Simulation summary

RPBE on rescaled r2SCAN geometries run on Cu in Fm-3m, no. 225, interstitial nitrogen atom paired with a substitutional sulfur atom on the copper site, 108-atom host supercell (remark: not checked against measurements) finished: binding energy (of the most stable configuration found, positive if they attract) = 0.162 eV
HSE06+rVV10 on r2SCAN+rVV10 geometries run on lone Y atom on a substrate-free pristine 1H-MoS2 single layer (remark: the same calculation in r2SCAN+rVV10 missed its lab check) finished: binding energy (at its deepest site, against the free atom, positive if bound) = 2.59 eV, energy relative to the free atom (at the transition state for passing through) = 1.00 eV
r2SCAN run on Al in Fm-3m, no. 225, complex of off-centre F_Al with one O interstitial, supercell: 108 sites, separation: 2.33 Å, shared host neighbors: 2, Al neighbors: 3 for F, 4 for O (remark: not checked against measurements; may include binding to the vacancy beside F; the interaction reaches far, so further shells and periodic images may matter) finished: binding energy (positive if they attract) = 0.353 eV
r2SCAN+rVV10 run on one Ni atom on free-standing graphene with a 21.8° tilt boundary of pentagons and heptagons (remark: this method missed its lab check) finished: binding energy (at its deepest site, against the free atom, positive if bound) = 1.48 eV, energy relative to the free atom (at the transition state for passing through) = 2.31 eV, energy relative to bulk Ni (at its deepest site) = 3.37 eV, energy relative to bulk Ni (at the transition state for passing through) = 7.16 eV, energy relative to an adatom on the pristine sheet (at its deepest site) = -0.29 eV, energy relative to an adatom on the pristine sheet (at the transition state for passing through) = 3.50 eV
rev-vdW-DF2 on r2SCAN+rVV10 geometries run on single Sb atom on freestanding 1H-MoS2 monolayer with an S divacancy formed by removing the top and bottom S atoms of one column (remark: the same calculation in r2SCAN+rVV10 missed its lab check) finished: binding energy (at its deepest site, against the free atom, positive if bound) = 3.03 eV, energy relative to the free atom (at the transition state for passing through) = 0.68 eV, energy relative to an adatom on the pristine sheet (at its deepest site) = -2.54 eV, energy relative to an adatom on the pristine sheet (at the transition state for passing through) = 1.17 eV
HSE06+rVV10 on r2SCAN+rVV10 geometries run on Al adatom on freestanding perfect graphene, biaxially stretched by 4% (remark: the same calculation in r2SCAN+rVV10 missed its lab check) finished: binding energy (at its deepest site, against the free atom, positive if bound) = 1.46 eV, energy relative to the free atom (at the transition state for passing through) = 6.02 eV
HSE06+rVV10 on r2SCAN+rVV10 geometries run on single Pt atom on a freestanding h-BN monolayer with a tetravacancy made by removing one boron atom and its three nearest neighbours (remark: the same calculation in r2SCAN+rVV10 missed its lab check) finished: binding energy (at its deepest site, against the free atom, positive if bound) = 6.05 eV, energy relative to an adatom on the pristine sheet (at its deepest site) = -4.49 eV
HSE06+rVV10 on r2SCAN+rVV10 geometries run on single Cu adatom on freestanding graphene with a six-atom vacancy where one complete ring is removed (remark: the same calculation in r2SCAN+rVV10 missed its lab check) finished: binding energy (at its deepest site, against the free atom, positive if bound) = 4.64 eV, energy relative to an adatom on the pristine sheet (at its deepest site) = -4.38 eV
RPBE on r2SCAN+rVV10 geometries run on one Fe atom on free-standing monolayer 1H-MoTe2 with two Te vacancies, one in each face and as close as they can be (remark: the same calculation in r2SCAN+rVV10 missed its lab check) finished: binding energy (at its deepest site, against the free atom, positive if bound) = 3.06 eV, energy relative to the free atom (at the transition state for passing through) = -2.31 eV, energy relative to an adatom on the pristine sheet (at its deepest site) = -2.07 eV, energy relative to an adatom on the pristine sheet (at the transition state for passing through) = -1.33 eV
r2SCAN run on Ir in Fm-3m, no. 225, interstitial-substitutional H-O pair, with O replacing Ir and displaced from the ideal lattice site,, 108-atom host supercell (remark: not checked against measurements; may include binding to the vacancy beside O) finished: binding energy (of the most stable configuration found, positive if they attract) = 0.988 eV
r2SCAN run on CuAl2 in I4/mcm, no. 140, complex of two titanium atoms replacing two aluminum atoms, modelled in a 96-site supercell of the θ phase (remark: not checked against measurements) finished: binding energy (of the most stable configuration found, positive if they attract) = 0.148 eV